Ba2SrAl2As4 in C2/m, (010) surface, 8.3 Å film by r²SCAN => electron affinity (EA) 2.95 eV
NaBi3O4Br2 in Amm2, (110) surface, 5.9 Å film by HISS => electron affinity (EA) 2.32 eV
cubic H$_{6}$IrK$_{2}$Na(110) surface in Fm$\bar{3}$m, No. 225, 8.5 Å thick film by r²SCAN => electron affinity (EA) 2.06 eV
orthorhombic La$_{4}$SSe$_{5}$(100) surface in Immm, No. 71, 8.6 Å thick film by r²SCAN => electron affinity (EA) 3.43 eV
tetragonal GeSiSn$_{2}$(110) surface in I$\bar{4}$2d, No. 122, film thickness: 4.3 Å, termination: H by r²SCAN => electron affinity (EA) 3.07 eV
monoclinic Ge$_{6}$Se$_{5}$Te(010) surface in Cm, No. 8, 17.8 Å thick film by rev-vdW-DF2 => electron affinity (EA) 4.39 eV
tetragonal INU in P4/nmm, No. 129, sheet, 2-layer stack by LDA+U => electron affinity (EA) 4.18 eV
orthorhombic mercury(II) sulfide(100) surface in Pmn2$_{1}$, No. 31, 3.8 Å thick film by r²SCAN => electron affinity (EA) 4.14 eV
orthorhombic antiperovskite OSiSr$_{3}$(001) surface, 3.5 Å thick film by HSE12s => electron affinity (EA) 2.22 eV
InGeS3, Te substituting for S in a sheet, 16.7% Te by r²SCAN (remark: doubtful) => electron affinity (EA) 4.56 eV
SrGe2P2 in R-3m, sheet, 1 layer by r2SCAN+rVV10 => electron affinity (EA) 3.96 eV
monoclinic GeSi(010) surface in Cm, No. 8, film thickness: 7.9 Å, termination: H by LDA => electron affinity (EA) 3.40 eV